{"formula": "Hf2ZnMgO6", "sg": "R3", "xc": "HSE06", "calculated Eg (direct) [eV]": 6.386}
{"formula": "V6GaSi", "sg": "Pm-3", "case": "-1.5% biaxial strain in the (001) plane", "xc": "PBEsol", "mass per unit volume [g/cm^3]": 6.585, "mean nearest-neighbour distance [angstrom]": 2.349, "shortest Si nearest-neighbour distance [angstrom]": 2.582, "longest Si–neighbour distance in the first coordination sphere [angstrom]": 2.623, "lattice strain Δd/d0 of the (001) planes [%]": 1.813}
{"formula": "Ni2FeMn", "sg": "Cmmm", "xc": "PBEsol", "longest Mn–neighbour distance in the first coordination sphere [angstrom]": 2.488}
{"formula": "HfSiC2", "sg": "P6_3mc", "case": "at 2.5 GPa", "xc": "PET-OMAD-S (machine-learned potential)", "V/N [Å³/atom]": 13}
{"formula": "SnIn", "sg": "P6_3/mmc", "case": "+1% biaxial strain in the (11-20) plane", "xc": "r2SCAN", "V/N [Å³/atom]": 29}
{"formula": "NiCo2Fe", "sg": "P4/mmm", "case": "on the lattice of FePt2Ni", "xc": "r2SCAN", "net spin moment [Bohr magnetons per atom]": 1.9}
{"formula": "Sc2YN3", "sg": "P-3m1", "xc": "r2SCAN", "lowest zone-center optical phonon frequency (negative if imaginary) [1/cm]": 145.6}
{"formula": "Sn4CuAu3", "sg": "P-3m1", "case": "+0.8% uniaxial strain along [1-100]", "xc": "PBEsol", "strain averaged over the two transverse directions [%]": -0.312}